α-cristobalite SiO2(101) with 4.9 single silanols per nm², O atom (in Cl3H2HfO2Y; bonded to 2 H and Y) of the adsorbed product of the step Y-O-H* + HfCl4 → Y-O-HfCl3* + HCl (earlier: YCp3 binds at O-H and loses Cp as CpH, then H2O replaces the grafted group's Cp with OH, releasing CpH (twice)), coverage 0.61 per nm²; PBEsol ΔSCF on r2SCAN+rVV10 geometries (remark: its lab check passed, but had no case like this; one OH had gained or lost an atom beforehand, which the equation doesn't show; the product may have lower forms); O 1s binding energy (referenced to the vacuum level of the adsorbate-free surface, calibrated to one measured line): 539.75 eV; XPS chemical shift of O 1s from the substrate component: 1.81 eV
(0001)-oriented β-Si₃N₄ capped with Cl and NH at respective areal densities of 6.0 and 6.0 per nm², etch step (*N)2(*NH)SiCl + H2O(g) → (*N)2(*NH)Si(OH) + HCl(g) (H2O replacing Cl), A_cell = 1.50 nm²; RPBE//r2SCAN+rVV10 (remark: r2SCAN+rVV10 missed its lab check on barriers); reaction barrier measured from the adsorbed initial state: 1.79 eV; energy of the transition state with respect to the infinitely separated reactants: 1.84 eV; activation energy of the reverse reaction starting from the adsorbed products: 2.09 eV; largest forward energy span between any two states of the reaction profile, including desorption: 1.84 eV
a-InGaZnO₄ (6.9 OH/nm²), N atom (bonded to 2 H and C, and to Ga of the surface; donating an H bond to O) of intact adsorbed aniline, θ = 0.86 nm⁻²; r2SCAN ΔSCF on r2SCAN+rVV10 geometries (remark: its lab check passed, but had no case like this; one small patch, and a learned potential made the glass; the surface is metastable, as it has a lower form); N 1s binding energy (referenced to the vacuum level of the adsorbate-free surface, calibrated to one measured line): 405.05 eV
Br loss from TiBr₂* to give TiBr* and Br* on Si-terminated C49-TiSi₂(021) (a axis shortest, b axis longest); harmonic transition-state theory on rev-vdW-DF2 (remark: this method missed its lab check on barriers); log10(k_1/s⁻¹), forward step, T = 200 °C: 9.4; log10(k_1/s⁻¹), forward step, T = 300 °C: 9.9; log10(k_1/s⁻¹), forward step, T = 400 °C: 10.3; log10(k_rev/s⁻¹) at 300 °C, per site at unit coverages: 7.3
initially bare RuAl(110), after adsorbing 12.0 H per nm², 1.00 nm² cell; r2SCAN+rVV10 (remark: from a provisional projection; r2SCAN+rVV10's magnetism here may be an artefact); mean H-Ru ICOHP (added H bonded to 1 Al and 2 Ru): -1.71 eV; mean H-Ru bond order ICOBI (added H bonded to 1 Al and 2 Ru): 0.25; mean H-Al ICOHP (added H bonded to 1 Al and 2 Ru): -2.27 eV; mean H-Al bond order ICOBI (added H bonded to 1 Al and 2 Ru): 0.29
bilayer In₂S₃ in the α-In₂Se₃ structure with oppositely polarized layers (tetrahedral sides inward, AcBbA BcCaB stacking), anions in capital letters, lowest plane first, gate-doped equally from both sides, carrier distribution at 300 K, atoms not allowed to move, steps give the vacuum over the slab relative to that under it, both extrapolated to the plane equidistant from the topmost and bottommost atoms; LDA (remark: the same calculation in r2SCAN+rVV10 missed its lab check); electrostatic potential step Δφ at a 2D hole density of 3×10¹³ cm⁻²: 2.0 mV; electrostatic potential step Δφ at a 2D hole density of 1×10¹³ cm⁻²: 3.2 mV; electrostatic potential step Δφ at a 2D hole density of 0.3×10¹³ cm⁻²: 5.4 mV; Δφ at zero carrier concentration: 9.2 mV; step in electrostatic potential with 0.3×10¹³ excess electrons per cm²: 7.6 mV; step in electrostatic potential with 1×10¹³ excess electrons per cm²: 4.3 mV
lithium–gold neutral-atom pair in isolation, lowest-energy electronic solution found, vs. two non-interacting atoms; scalar-relativistic r2SCAN (remark: not checked against measurements); E_int at R = 0.9 Å: 50.88 eV; E_int at R = 1 Å: 31.96 eV; E_int at R = 1.1 Å: 19.93 eV; E_int at R = 1.2 Å: 12.18 eV; E_int at R = 1.3 Å: 7.097 eV; E_int at R = 1.4 Å: 3.699 eV
clean (1̄11) surface of monoclinic HfO₂, ordered monolayer of the phosphonic acid C11H25O3P (R-PO(OH)2 → RPO3H* + H*, R = undecyl, H* on a surface anion), areal density 4.58 nm⁻², 2-molecule supercell; r2SCAN+rVV10 on rev-vdW-DF2 geometries (remark: not checked against measurements; a proton has passed between the heads, so the equation gives their average form); grafting energy per molecule from the vapour onto the ungrafted surface (favourable when negative): -3.74 eV
gas-phase dissociative ionization e⁻ + Sb(NMe2)2 → Sb(NMe2)⁺ + NMe2 + 2 e⁻; r2SCAN-D4//ωB97X-D3(BJ) (remark: not checked against measurements); 0 K thermochemical limit for the reaction: 8.73 eV
the gas-phase ion-pair formation e⁻ + SiF2ClBr → SiF2Cl⁺ + Br⁻ + e⁻; PBE0-D3(BJ)//ωB97X-D3(BJ) (remark: not checked against measurements); 0 K thermochemical limit for the reaction: 9.47 eV
nitrogen substituting for oxygen in amorphous indium gallium oxide with In:Ga = 1:1, in place of an O atom that had three Ga nearest neighbors at 1.85, 1.88 and 2.04 Å; HSE06 (relaxed in HSE06) (remark: a learned potential made the glass; not checked against measurements, and a related check on crystals missed; one site in one model); effective electron correlation energy (U): -0.63 eV
the aqueous cleavage of the Ga-As bond of Ga(OH)2(H2O)-AsH2 (a cluster model of GaAs) by HF, 3 further explicit waters, etchant at 1 mol/L, a path on which the metal first binds the new group; r2SCAN-D4/SMD//B3LYP-D4 (remark: this method missed its lab check; the change with temperature is unreliable; the metal has fewer neighbors than in many solids, so may react far more easily than its film; the metal may hold too few waters; ωB97M-V's barriers on metals are below measured ones); log10(k_Eyring/s⁻¹) per bond at 80 °C with 1 mol/L etchant: 2.7